DFT results

CdSnTe₃ (#160), Sb_Sn center, 25% Sb doping
functional: r2SCAN
electronic density of states near the Fermi level (within about 0.4 eV): 0.531 states/eV per atom

NiCu2Al (P2/m), under +3.6% of biaxial strain in the (010) plane (on the ordered crystal's own axes)
functional: LDA
electronic density of states near the Fermi level (within about 0.4 eV): 0.431 states/eV per atom

Ta2Nb3TiC6 (Pm)
functional: r2SCAN
electronic density of states near the Fermi level (within about 0.4 eV): 0.325 states/eV per atom

A15 Nb₃Ga, Si_Ga center, substituted fraction x = 1/8
functional: PBE
electronic density of states near the Fermi level (within about 0.4 eV): 1.193 states/eV per atom

Hf₄ZrNbN₆ (#156), Pb_Hf center (site 1 of 4), 8.33% Pb doping
functional: PBE
electronic density of states near the Fermi level (within about 0.4 eV): 0.327 states/eV per atom

Sn₄Ge₂PbSi (#6)
functional: LDA
electronic density of states near the Fermi level (within about 0.4 eV): 0.226 states/eV per atom

C15 HfFe₂ (#227)
functional: PBEsol
electronic density of states near the Fermi level (within about 0.4 eV): 0.822 states/eV per atom
spin polarisation of the electronic states near the Fermi level: -9.14 %
maximum site-projected spin moment: 1.871 μB

Zr₂CN (#164), neutral Va_Zr center (next to 6 C), 36-atom host supercell
functional: PBEsol
electronic density of states near the Fermi level (within about 0.4 eV): 0.304 states/eV per atom

Pt2Au (C2/c)
functional: r2SCAN
electronic density of states near the Fermi level (within about 0.4 eV): 1.112 states/eV per atom

Nb₂CN (#6), Ta_Nb center (site 5 of 8), substituted fraction x = 1/16
functional: r2SCAN+rVV10
remark: doubtful: the cells may differ in a second way, such as a distortion that only some of them made, so their differences needn't come from the stated change
electronic density of states near the Fermi level (within about 0.4 eV): 0.342 states/eV per atom

NbFeCo₃Cu₃ (#115), Zn_Co center (next to 4 Co, 4 Cu and 4 Nb), 8.33% Zn doping
functional: PBEsol
electronic density of states near the Fermi level (within about 0.4 eV): 0.805 states/eV per atom
spin polarisation of the electronic states near the Fermi level: -38.66 %
net spin magnetisation per cell: 16.55 μB
maximum site-projected spin moment: 2.755 μB

Ti₂GeSi₃ (#5)
functional: PBE
electronic density of states near the Fermi level (within about 0.4 eV): 0.364 states/eV per atom

MoVS₄ (#187), Sb_S center (next to 3 Mo), substituted fraction x = 1/16
functional: PBE+D3(BJ)
electronic density of states near the Fermi level (within about 0.4 eV): 0.483 states/eV per atom
spin polarisation of the electronic states near the Fermi level: -13.75 %
net spin magnetisation per cell: 2.109 μB
maximum site-projected spin moment: 0.573 μB

Hf2Te3S3, I substituting for S (next to 2 Hf and 1 Te) in a sheet, 1 in 12
functional: PBE
electronic density of states near the Fermi level (within about 0.4 eV): 0.205 states/eV per atom

ScAgSn (#157), neutral Va_Sc center, 27-atom host supercell
functional: r2SCAN
electronic density of states near the Fermi level (within about 0.4 eV): 0.373 states/eV per atom

MgCu2-type ZrV₂
functional: RPBE
electronic density of states near the Fermi level (within about 0.4 eV): 1.841 states/eV per atom

FeB-type zirconium monosilicide, neutral Siᵢ center, 32-atom host supercell
functional: PBE
electronic density of states near the Fermi level (within about 0.4 eV): 0.346 states/eV per atom

antifluorite diberyllium boride, neutral Va_Be center, 48-atom host supercell
functional: MS2
electronic density of states near the Fermi level (within about 0.4 eV): 0.249 states/eV per atom

NbWMo₂S₈ (#1), P_S center (site 6 of 8), substituted fraction x = 1/16
functional: PBE+D3(BJ)
electronic density of states near the Fermi level (within about 0.4 eV): 0.296 states/eV per atom

Nb3RuN4 (P3m1), under -0.75% of biaxial strain in the (0001) plane
functional: PBEsol
electronic density of states near the Fermi level (within about 0.4 eV): 0.478 states/eV per atom

Nb2W2Al11Zn (Immm), middle pair
functional: r2SCAN+SOC
electronic density of states near the Fermi level (within about 0.4 eV): 0.232 states/eV per atom

Ti₃W₃Sb₂ (#155), neutral Va_Sb center, 32-atom host supercell
functional: PBEsol
electronic density of states near the Fermi level (within about 0.4 eV): 0.768 states/eV per atom

AlInSbBi (Pmm2)
functional: LDA
electronic density of states near the Fermi level (within about 0.4 eV): 0.279 states/eV per atom

romarchite (tin monoxide), F_O center, substituted fraction x = 1/16
functional: PBE+D3(BJ)
electronic density of states near the Fermi level (within about 0.4 eV): 0.068 states/eV per atom

TiCo3Al2 (Pmma)
functional: optB86b-vdW
electronic density of states near the Fermi level (within about 0.4 eV): 0.555 states/eV per atom
spin polarisation of the electronic states near the Fermi level: 21.04 %
maximum site-projected spin moment: 0.398 μB

CuBr₂ (copper(II) bromide), neutral Va_Br center in a sheet, 36-atom host supercell
functional: PBE
remark: doubtful: the cells may be in different spin or electronic states, so their differences needn't come from the stated change
electronic density of states near the Fermi level (within about 0.4 eV): 0.745 states/eV per atom

MnCo₂Ni (#25)
functional: PBE
electronic density of states near the Fermi level (within about 0.4 eV): 1.438 states/eV per atom
spin polarisation of the electronic states near the Fermi level: 1.81 %
maximum site-projected spin moment: 2.231 μB

TaWMoS6 (Cm), neutral S vacancy (site 4 of 6), 27-atom cell
functional: optB88-vdW
remark: doubtful
electronic density of states near the Fermi level (within about 0.4 eV): 0.330 states/eV per atom

Ba₂NbTiO₆ (#123)
functional: PBEsol
electronic density of states near the Fermi level (within about 0.4 eV): 0.211 states/eV per atom

Sc2AlGa3 (R-3m)
functional: LDA
electronic density of states near the Fermi level (within about 0.4 eV): 0.493 states/eV per atom

WMoCo6 (P-6m2)
functional: LDA
electronic density of states near the Fermi level (within about 0.4 eV): 0.979 states/eV per atom
maximum site-projected spin moment: 0.005 μB

zeta′-Au₅Sn, neutral Va_Au center (next to 9 Au and 3 Sn), 24-atom host supercell
functional: r2SCAN
electronic density of states near the Fermi level (within about 0.4 eV): 0.279 states/eV per atom